| formula | symmetry | case | functional | magnetic moment [Bohr magnetons per atom] |
|---|---|---|---|---|
| Ni4CuAu | P-3m1 | superlattice period 1 + 1 | DFT (PBEsol) | 0.34 |